HSE06@PBE predicts that rhombohedral ordered Mg0.5Cd0.5Si0.5Ge0.5O3 (R3, #146) ((0001) in-plane biaxial strain of +2.25%) has a computed VBM–CBM gap of 4.10 eV.
DFT (PBE) predicts that hexagonal tantalum phosphide (P-6m2, #187) has a mean density of states in a window of roughly ±0.2 eV centred on EF of 0.151 states/eV per atom, an average vF of 4.010 10⁵ m/s, a G_VRH of 125.1 GPa, an isotropic Young's modulus in the Voigt–Reuss–Hill (VRH) scheme of 311.1 GPa, an elastic constant C11 of 290.7 GPa and an elastic constant C12 of 116.7 GPa.
r2SCAN meta-GGA predicts that Ta2NbVO10 (Pm) has a shortest O–neighbor distance in the first coordination shell of 1.601 Å and a longest O–neighbour distance in the first coordination sphere of 2.211 Å.
DFT (PBE) gives hexagonal HfMoN2 (P-6m2, #187) a formation energy from the elements of -0.92 eV per atom.
DFT-LDA gives SnSi4CGe4 (R3m) (at 6 GPa) a volumetric change of -6.237 %.
DFT (PBEsol) predicts that hexagonal C2Nb4PbZn (P-6m2, #187) has a mean density of states in a window of roughly ±0.2 eV centred on EF of 0.494 states/eV per atom.
PBE+U predicts that tetragonal F6NaNiV (P4_2nm, #102) has a net magnetic moment μ of 0.00 Bohr magnetons per atom.
GLLB-SC predicts that triclinic cesium strontium bromide (P1, #1) has a computed VBM–CBM gap of 8.06 eV.
Measurements on GaInO3 (C2/m) find a band gap of 3.3 eV (β-Ga2O3 type, approximate). DFT (PBE) predicts that monoclinic GaInO3 (C2/m, #12) has a computed VBM–CBM gap of 1.50 eV.
SCAN gives orthorhombic Fe2MnNi7Pt2 (Pmmm, #47) a mean density of states in a window of roughly ±0.4 eV centred on EF of 0.533 states/eV per atom, a spin polarization P close to the Fermi level of -38.92 % and a max. atomic spin moment ms of 3.847 μB.
DFT-LDA predicts that CoNiSi4 (C2/m) (-1.5% biaxial strain in the (010) plane) has a volume of 12.1 Å³ per atom.
DFT (PBEsol) predicts that tetragonal Al2LaLuO6 (P4/nbm, #125) (at the lattice parameters of LaBiAl2O6) has an electron effective mass of 0.68 mₑ.